Cu at the Ti position (Cu_Ti) in rutile TiO2 in P42/mnm, tetragonal (total magnetization (μB): 3 for q = 0, 2 for q = -1) was studied in HISS (remark: the same atoms are lower as another defect; a real capture probably passes through an excited state; depends on the cell's size; the host also self-traps holes; from an extrapolated curve; such barriers missed their lab check, and real ones can be far lower), where its E_b,p (classical, CC diagram, q = -1 before capture) equals 0.05 eV and its Marcus barrier for hole capture in charge state -1 equals 0.03 eV.
Within r²SCAN, a Ga atom (bonded to 4 O; 3.55 Å from the defect) at an O vacancy holding two H (charge +2; as one H on metal and a hydroxyl; the missing O was bonded to 2 Ga and 1 Zn; nearest metals Ga at 1.7 Å, Zn at 2.0 Å, Ga at 2.5 Å, Zn at 2.9 Å and Ga at 3.1 Å) in amorphous Ga-Zn oxide (Ga:Zn = 2:1) (remark: not checked against measurements; a learned potential made the glass; includes a lasting rearrangement of the glass; without the cell's charged background, about 0.2 eV higher per unit of positive charge; with the core hole its sign may differ) is found to have an initial-state Ga 1s core-level binding energy shift relative to the Ga average in the defect-free film of 0.22 eV and a defect-induced initial-state shift in the Ga 1s binding energy of the same atom of 0.01 eV.
Within r²SCAN with semicore states, an O atom (bonded to 2 In and 2 Zn at 1.97 to 2.35 Å) in amorphous InGaZnO_x (In/Ga/Zn molar ratio 1/3/6) (defect-free quenched configuration #5) (remark: such values missed their lab check; a learned potential made the glass) is found to have a ¹⁷O quadrupolar coupling constant C_Q of 3.70 MHz.
Within TASK, V_Si near the interface of SiO2 on the 4H polytype of SiC, (1-100) face (distance to interface 1: 3.7 Å, within 4H-SiC, site coordination: 4 C) (remark: one site in one model; the same calculation in HSE06 missed its lab check) is found to have an effective correlation energy U (negative for negative-U behavior), charge state -2 of 0.69 eV and an effective correlation energy U (negative for negative-U behavior), charge state -3 of 0.46 eV.
Within PBEsol ΔSCF on r²SCAN+rVV10 geometries, a surface N atom (bonded to 3 Si; 2.0 Å below the adsorbate-free surface's top heavy atom; N-Si 1.75 to 1.77 Å) beside intact adsorbed aniline on clean β-Si3N4(10-10) surface (adsorbed at an areal density of 0.76/nm²) (remark: its lab check passed, but had no case like this; at best metastable, as a reacted form is lower; a bond of the surface opens) is found to have a N 1s core-level binding energy (CLBE, from the surface's pre-adsorption vacuum level, aligned to one measured peak) of 403.48 eV and a N 1s chemical shift referenced to the substrate's own N 1s line of -0.18 eV.
Sn at the Hf position adjacent to Li at an interstitial site (Sn_Hf–Li_i) in monoclinic HfO2 in P21/c, monoclinic (net charge -1 e) was studied in r²SCAN, where its q_Bader(Hf) for one atom 4.3 Å from the defect center equals 2.63 e and its q_Bader(O) for one atom 5.7 Å from the defect center equals -1.35 e.
Within HSE06 ΔSCF on r²SCAN geometries, a Ga atom (neighbours O at 1.92, 1.98, 2.00, 2.01 and 2.06 Å; H at 1.64 Å; nearest metal Ga at 2.74 Å; 1.64 Å from the defect) at interstitial H (charge -1; as H on metal; nearest metals Ga at 1.6 Å, Ga at 1.7 Å, Ga at 2.8 Å, Ga at 3.0 Å and Ga at 3.1 Å) in amorphous oxide of Ga and Zn in the atomic ratio 5:1 (remark: not checked against measurements; a learned potential made the glass; usually not the lowest form at this charge; without the cell's charged background, about 0.2 eV higher per unit of positive charge) is found to have a Ga 2p binding energy relative to the average for gallium in the defect-free film of -0.58 eV.
Within r²SCAN, an In atom (bonded to 5 O; 3.41 Å from the defect) at interstitial H (charge -1; as a hydroxyl; nearest metals Ga at 2.4 Å, In at 2.7 Å, Ga at 3.0 Å, Ga at 3.3 Å and Ga at 3.4 Å) in amorphous InGaZnO_x (In/Ga/Zn molar ratio 1/4/1) (remark: such values missed their lab check, which had only other elements; a learned potential made the glass; metals trap two of the electrons, and in HSE06 such forms are almost never as stable as charge +1; includes a lasting rearrangement of the glass) is found to have a ¹¹⁵In quadrupole coupling C_Q (eQV_zz/h) of 163 MHz and a quadrupolar asymmetry of 0.30.
Within rev-vdW-DF2, the reaction Ta(CH3)3Cl2* → Ta(CH2)(CH3)2Cl2* + H* on Al-terminated Al3Ta(110) precovered with 17.9 Ta per nm² (1.4 nm² cell) (remark: this method missed its lab check on clean surfaces' barriers; it binds differently on the clean surface) is found to have a ΔE_TS relative to the clean surface (gas-phase reference for both) of -5.27 eV.
Within r²SCAN, Be on In's site next to P on In's site in zinc-blende InP in F-43m (charge +1, atom: Be with 4 P at 2.19 to 2.49 Å, part of the defect) is found to have a Be Bader charge q (ground state) of 1.56 e.
Within RPBE//rev-vdW-DF2, HI_ads + O_ads -> OH_ads + I_ads on NiAl(100) (Al-terminated) (remark: not checked against measurements) is found to have a reaction energy at infinite separation of the adsorbed species of -1.88 eV.
Within HSE, Ta at the Ga position (Ta_Ga) in β-Ga2O3 (charge state +1, total spin 1/2, Ga site with CN = 6 (avg. Ga–O 2.00 Å), point group ≈ Cs) (remark: sensitive to the k-mesh) is found to have a sum of Ga atomic spin populations of 0.05 electrons, a sum of O atomic spin populations of 0.22 electrons and a sum of Ta atomic spin populations of 0.72 electrons.